r2SCAN+SOC predicts that positive charge carriers (holes) in Y6Ge3S14 in P3 (remark: The undoped crystal's own electrons and holes change the coefficient by 10 μV/K or more up to 10¹⁸ per cm³ at 900 K, and the second set's often at heavier doping and lower temperature too. Those values hang on the gap, and on giving electrons and holes the same relaxation time. r2SCAN usually makes a gap too narrow. HSE06 gives these bands a gap of 1.98 eV; The holes are so heavy that they may hop rather than move in bands, which the calculation assumes) has a S (900 K, doping 1e+18 cm⁻³) of 703 μV/K, a S (900 K, doping 1e+19 cm⁻³) of 544 μV/K, a S (900 K, doping 1e+20 cm⁻³) of 344 μV/K and a S (900 K, doping 1e+21 cm⁻³) of 127 μV/K.

r2SCAN+SOC predicts that electron carriers in C10H18O4Pb in P-1 (remark: The electrons are so heavy that they may hop rather than move in bands, which the calculation assumes) has a S (900 K, doping 1e+18 cm⁻³) of -726 μV/K, a S (900 K, doping 1e+19 cm⁻³) of -528 μV/K, a S (900 K, doping 1e+20 cm⁻³) of -329 μV/K and a S (900 K, doping 1e+21 cm⁻³) of -127 μV/K.

r2SCAN+SOC gives electron carriers in Ba2CaUO6 in P2_1/c (remark: The electrons are so heavy that they may hop rather than move in bands, which the calculation assumes) a S (900 K, doping 1e+18 cm⁻³) of -814 μV/K, a S (900 K, doping 1e+19 cm⁻³) of -615 μV/K, a S (900 K, doping 1e+20 cm⁻³) of -416 μV/K and a S (900 K, doping 1e+21 cm⁻³) of -211 μV/K.

HSE06+SOC predicts that electron carriers in Ba2GaTaO6 in Fm-3m has a S (900 K, doping 1e+18 cm⁻³) of -797 μV/K, a S (900 K, doping 1e+19 cm⁻³) of -599 μV/K, a S (900 K, doping 1e+20 cm⁻³) of -402 μV/K and a S (900 K, doping 1e+21 cm⁻³) of -212 μV/K.

HSE06+SOC gives electrons in Sr3Hf2TiO9 in P-3m1 a S (900 K, doping 1e+18 cm⁻³) of -743 μV/K, a S (900 K, doping 1e+19 cm⁻³) of -545 μV/K, a S (900 K, doping 1e+20 cm⁻³) of -349 μV/K and a S (900 K, doping 1e+21 cm⁻³) of -167 μV/K.

HSE06+SOC gives positive charge carriers (holes) in silver triflate (AgCSO3F3) in R-3 a S (900 K, doping 1e+18 cm⁻³) of 763 μV/K, a S (900 K, doping 1e+19 cm⁻³) of 564 μV/K, a S (900 K, doping 1e+20 cm⁻³) of 366 μV/K and a S (900 K, doping 1e+21 cm⁻³) of 164 μV/K.

HSE06+SOC gives positive charge carriers (holes) in C12H10Cl2HgN2O4 in P-1 a S (900 K, doping 1e+18 cm⁻³) of 705 μV/K, a S (900 K, doping 1e+19 cm⁻³) of 507 μV/K, a S (900 K, doping 1e+20 cm⁻³) of 308 μV/K and a S (900 K, doping 1e+21 cm⁻³) of 109 μV/K.

HSE06+SOC gives positive charge carriers (holes) in silica (SiO2) in I-42d a S (900 K, doping 1e+18 cm⁻³) of 893 μV/K, a S (900 K, doping 1e+19 cm⁻³) of 695 μV/K, a S (900 K, doping 1e+20 cm⁻³) of 497 μV/K and a S (900 K, doping 1e+21 cm⁻³) of 301 μV/K.

HSE06+SOC predicts that positive charge carriers (holes) in aluminum chloride (AlCl3) in C2/m has a S (900 K, doping 1e+18 cm⁻³) of 832 μV/K, a S (900 K, doping 1e+19 cm⁻³) of 633 μV/K, a S (900 K, doping 1e+20 cm⁻³) of 436 μV/K and a S (900 K, doping 1e+21 cm⁻³) of 244 μV/K.

HSE06+SOC gives electron carriers in thallium tetrafluoroaluminate (TlAlF4) in I4/mcm a S (900 K, doping 1e+18 cm⁻³) of -696 μV/K, a S (900 K, doping 1e+19 cm⁻³) of -498 μV/K, a S (900 K, doping 1e+20 cm⁻³) of -303 μV/K and a S (900 K, doping 1e+21 cm⁻³) of -127 μV/K.

r2SCAN+SOC gives positive charge carriers (holes) in stannite-type silver zinc tin sulfide (remark: The undoped crystal's own electrons and holes change the coefficient by 10 μV/K or more up to 10¹⁸ per cm³ at 600 K and up to 10¹⁹ at 900 K, and the second set's often at heavier doping and lower temperature too. Those values, of which some even have their sign reversed, hang on the gap, and on giving electrons and holes the same relaxation time. r2SCAN usually makes a gap too narrow. HSE06 gives these bands a gap of 1.34 eV) a S (900 K, doping 1e+18 cm⁻³) of -114 μV/K, a S (900 K, doping 1e+19 cm⁻³) of 484 μV/K, a S (900 K, doping 1e+20 cm⁻³) of 351 μV/K and a S (900 K, doping 1e+21 cm⁻³) of 174 μV/K.

HSE06+SOC predicts that electron carriers in Ca2ZrSi4O12 in P2_1/m has a S (900 K, doping 1e+18 cm⁻³) of -707 μV/K, a S (900 K, doping 1e+19 cm⁻³) of -509 μV/K, a S (900 K, doping 1e+20 cm⁻³) of -315 μV/K and a S (900 K, doping 1e+21 cm⁻³) of -144 μV/K.